GeSi3 (R3m), +2.4% (0001) biaxial strain, out-of-plane dimension fixed
functional: GW (G0W0@PBE)
theoretical band-gap energy: 0.95 eV

Sc2PBr (P4/mmm), pressurized to 12 GPa
functional: DFT (PBE)
V/N: 16.8 Å³ per atom

Hg2PCl (P3m1), fixed Cd2PCl cell
functional: DFT (PBEsol)
average distance from each atom to its closest neighbor: 2.528 Å
average Hg-site bond length (first coordination sphere): 2.604 Å

Mn2FeCo (Immm), +1.6% (001) biaxial strain
functional: PET-OMat-S (machine-learned potential)
strain energy per atom: 4.823 meV atom⁻¹
avg. in-plane stress (+ = tension): 4.035 GPa

Ga4N3Bi (P-4m2)
functional: revPBE
remark: doubtful: it includes the strain energy of another functional's geometry
E_f: -0.01 eV atom⁻¹

HfNbC2 (P-6m2)
functional: LAK
electronic DOS in a window of about ±0.2 eV centered on the Fermi energy: 0.351 states/eV per atom

InAuSb2 (R3m)
functional: PET-MAD-S 1.6 (machine-learned potential)
E_f: 0.03 eV atom⁻¹

CdSnO2 (P4mm), pressurized to 0.5 GPa
functional: PBE+D3(BJ)
lattice parameter a: 3.925 Å
c: 4.300 Å
density: 6.595 g/cm³
average distance from each atom to its closest neighbor: 2.203 Å
shortest O–X distance (X in the first shell): 2.194 Å
maximum first-shell bond length around oxygen: 2.231 Å

2H-WSe2
functional: rVV10
frequency of the lowest Γ-point optical mode (negative values denote imaginary frequencies): 20.57 1/cm

SrPbTi2O6 (P4/mmm), +0.75% (001) biaxial strain
functional: DFT (PBE)
strain energy per atom: 1.230 meV atom⁻¹
avg. in-plane stress (+ = tension): 2.355 GPa

L12 Ni3Ge (Pm-3m), at 4 GPa
functional: SCAN
V/N: 10.7 Å³ per atom

TaNb3As2P2 (Pmm2)
functional: PET-MAD-S 1.6 (machine-learned potential)
frequency of the lowest Γ-point optical mode (negative values denote imaginary frequencies): 72.43 1/cm